Calculated properties

Within r²SCAN, an O atom (bonded to 2 In and 2 Zn; 3.63 Å from the defect) at an O vacancy holding one H (charge +1; as H on metal; the missing O was bonded to 1 In and 2 Zn; nearest metals Zn at 1.8 Å, In at 2.1 Å, Zn at 2.4 Å, Zn at 3.4 Å and Zn at 3.5 Å) in indium zinc oxide (amorphous, 1 In per 1 Zn) (remark: such values missed their lab check; a learned potential made the glass; the structure isn't a minimum in HSE06) is found to have a ¹⁷O quadrupolar coupling constant C_Q of -1.85 MHz and a quadrupolar asymmetry parameter η_Q of 0.03.
Within HSE06 on r2SCAN geometries, an O atom (bonded to 3 In and 1 Zn; 3.15 Å from the defect) at an O vacancy holding one H (charge +1; as H on metal; the missing O was bonded to 2 In, 1 Ga and 1 Zn; nearest metals Ga at 1.7 Å, In at 2.2 Å, In at 2.5 Å, Zn at 2.5 Å and Ga at 3.2 Å) in non-crystalline In–Ga–Zn oxide with [In]:[Ga]:[Zn] = 2:1:3 (remark: such values missed their lab check; a learned potential made the glass) is found to have a ¹⁷O quadrupolar coupling constant C_Q of 2.47 MHz.
Within LAK on r2SCAN geometries, an O atom (bonded to 2 In and 1 Ga; to 3 In and 1 Ga without the defect; 3.14 Å from the defect) at an O vacancy holding one H (charge -1; as H on metal; the missing O was bonded to 4 In; nearest metals In at 1.9 Å, In at 2.1 Å, In at 2.4 Å, In at 2.9 Å and Ga at 3.5 Å) in amorphous In-Ga-Zn oxide (In:Ga:Zn = 3:2:1) (remark: such values missed their lab check; a learned potential made the glass; it may ionize in a larger cell; metals trap two of the electrons, and in HSE06 such forms are almost never as stable as charge +1) is found to have a ¹⁷O quadrupolar coupling constant C_Q of 4.36 MHz.
Within LAK on r2SCAN geometries, an O atom (bonded to 2 In and 2 Zn; 3.68 Å from the defect) at an O vacancy with one H 3.5 Å away (charge -1; as H on metal; the missing O was bonded to 1 In and 3 Zn; the metals nearest to the vacant site are Zn at 1.5 Å, Zn at 2.0 Å, Zn at 2.1 Å, In at 2.1 Å and In at 3.5 Å) in indium zinc oxide (amorphous, 1 In per 3 Zn) (remark: such values missed their lab check; a learned potential made the glass; it may ionize in a larger cell; metals trap two of the electrons, and in HSE06 such forms are almost never as stable as charge +1; the sign means little, as η is near 1) is found to have a ¹⁷O quadrupolar coupling constant C_Q of -1.82 MHz.
Within LAK on r2SCAN geometries, an O atom (bonded to 3 Ga; 3.05 Å from the defect) at interstitial H (charge -1; as a hydroxyl; nearest metals Ga at 2.4 Å, Ga at 2.5 Å, Ga at 2.7 Å, Ga at 2.7 Å and Ga at 2.8 Å) in amorphous Ga₂O₃ (remark: such values missed their lab check; a learned potential made the glass; metals trap two of the electrons) is found to have a ¹⁷O quadrupolar coupling constant C_Q of 5.49 MHz.
Within LAK on r2SCAN geometries, an O atom (bonded to 1 In and 2 Ga; 3.03 Å from the defect) at an O vacancy (charge +2; the missing O was bonded to 3 Ga; nearest metals Ga at 2.1 Å, Ga at 2.4 Å, Ga at 2.5 Å, In at 3.2 Å and Ga at 3.3 Å) in indium gallium oxide (amorphous, 1 In per 2 Ga) (remark: such values missed their lab check; a learned potential made the glass) is found to have a ¹⁷O quadrupolar coupling constant C_Q of 5.29 MHz.
Within r²SCAN, an O atom (bonded to 3 In and 1 Zn; 2.65 Å from the defect) at interstitial H (charge +1; as a hydroxyl; nearest metals In at 2.7 Å, Zn at 2.7 Å, Zn at 2.8 Å, In at 2.8 Å and In at 2.9 Å) in non-crystalline In–Ga–Zn oxide with [In]:[Ga]:[Zn] = 4:1:1 (remark: such values missed their lab check; a learned potential made the glass) is found to have a ¹⁷O quadrupolar coupling constant C_Q of 3.32 MHz and a quadrupolar asymmetry parameter η_Q of 0.48.
An O atom (bonded to 1 In, 1 Ga and 2 Zn; 3.36 Å from the defect) at interstitial H (charge -1; as a hydroxyl; nearest metals Zn at 2.3 Å, Zn at 2.4 Å, Ga at 2.6 Å, Zn at 2.6 Å and In at 3.0 Å) in non-crystalline In–Ga–Zn oxide with [In]:[Ga]:[Zn] = 1:3:6 was studied in HSE06 on r2SCAN geometries (remark: such values missed their lab check; a learned potential made the glass; metals trap two of the electrons, and in HSE06 such forms are almost never as stable as charge +1; includes a lasting rearrangement of the glass), where its ¹⁷O quadrupolar coupling constant C_Q equals 2.43 MHz.
An O atom (bonded to 4 Zn; 3.11 Å from the defect) at an O vacancy (charge +2; the missing O was bonded to 2 In and 2 Zn; nearest metals Zn at 1.7 Å, In at 2.2 Å, In at 2.3 Å, Zn at 2.9 Å and Zn at 3.2 Å) in indium zinc oxide (amorphous, 1 In per 2 Zn) was studied in LAK on r2SCAN geometries (remark: such values missed their lab check; a learned potential made the glass), where its ¹⁷O quadrupolar coupling constant C_Q equals 2.22 MHz.
Within HSE06 on r2SCAN geometries, an O atom (bonded to 4 In; 2.43 Å from the defect) at an O vacancy holding two H (charge 0; as two H on metals; the missing O was bonded to 4 In; nearest metals In at 2.0 Å, In at 2.2 Å, In at 2.3 Å, In at 2.4 Å and In at 3.3 Å) in amorphous In₂O₃ (remark: such values missed their lab check; a learned potential made the glass; the sign means little, as η is near 1) is found to have a ¹⁷O quadrupolar coupling constant C_Q of -1.23 MHz.
Within LAK on r2SCAN geometries, an O atom (bonded to 1 Ga and 3 Zn; 3.71 Å from the defect) at an O vacancy (charge +2; the missing O was bonded to 2 In and 2 Zn; nearest metals Zn at 2.2 Å, In at 2.2 Å, Zn at 2.6 Å, In at 2.6 Å and Ga at 3.3 Å) in non-crystalline In–Ga–Zn oxide with [In]:[Ga]:[Zn] = 5:1:6 (remark: such values missed their lab check; a learned potential made the glass) is found to have a ¹⁷O quadrupolar coupling constant C_Q of -1.78 MHz.
An O atom (bonded to 3 Ga; 2.81 Å from the defect) at interstitial H (charge -1; as a hydroxyl; nearest metals Ga at 2.3 Å, Ga at 2.6 Å, Ga at 2.7 Å, Zn at 3.0 Å and Ga at 3.2 Å) in amorphous Ga-Zn oxide (Ga:Zn = 5:1) was studied in HSE06 on r2SCAN geometries (remark: such values missed their lab check; a learned potential made the glass; metals trap two of the electrons; includes a lasting rearrangement of the glass), where its ¹⁷O quadrupolar coupling constant C_Q equals 6.19 MHz.
An O atom (bonded to 1 Ga and 2 Zn; 3.06 Å from the defect) at an O vacancy (charge +2; the missing O was bonded to 1 Ga and 3 Zn; nearest metals Zn at 2.0 Å, Zn at 2.4 Å, Zn at 2.6 Å, Ga at 2.6 Å and Zn at 3.0 Å) in gallium zinc oxide (amorphous, 1 Ga per 5 Zn) was studied in r²SCAN (remark: such values missed their lab check; a learned potential made the glass), where its ¹⁷O quadrupolar coupling constant C_Q equals 2.78 MHz and its quadrupolar asymmetry parameter η_Q equals 0.62.
An O atom (bonded to 1 In, 2 Ga and 1 Zn; 2.98 Å from the defect) at interstitial H (charge -1; as H on metal; nearest metals Ga at 1.5 Å, Zn at 2.3 Å, Ga at 3.1 Å, Ga at 3.2 Å and Ga at 3.2 Å) in non-crystalline In–Ga–Zn oxide with [In]:[Ga]:[Zn] = 1:2:1 was studied in LAK on r2SCAN geometries (remark: such values missed their lab check; a learned potential made the glass; usually not the lowest form at this charge), where its ¹⁷O quadrupolar coupling constant C_Q equals 2.40 MHz.
Within LAK on r2SCAN geometries, an O atom (bonded to 2 In and 2 Zn; 3.55 Å from the defect) at an O vacancy holding two H (charge 0; as two H on metals; the missing O was bonded to 2 In and 2 Zn; nearest metals In at 2.0 Å, Zn at 2.0 Å, Zn at 2.2 Å, In at 2.7 Å and Ga at 3.3 Å) in a-InGaZnO₄ cooled at a rate of 3 × 10¹² K/s (remark: such values missed their lab check; a learned potential made the glass; the sign means little, as η is near 1) is found to have a ¹⁷O quadrupolar coupling constant C_Q of 3.16 MHz.
An O atom (bonded to 3 In and 1 Zn; 3.01 Å from the defect) at an O vacancy with one H 2.9 Å away (charge -1; as H on metal; the missing O was bonded to 2 Ga and 1 Zn; the metals nearest to the vacant site are In at 2.1 Å, In at 2.1 Å, Zn at 2.2 Å, Zn at 3.3 Å and Ga at 3.4 Å) in amorphous In-Ga-Zn oxide (In:Ga:Zn = 2:1:2) was studied in r²SCAN (remark: such values missed their lab check; a learned potential made the glass; it may ionize in a larger cell; metals trap two of the electrons, and in HSE06 such forms are almost never as stable as charge +1; includes a lasting rearrangement of the glass; the sign means little, as η is near 1), where its ¹⁷O quadrupolar coupling constant C_Q equals 1.91 MHz and its quadrupolar asymmetry parameter η_Q equals 0.97.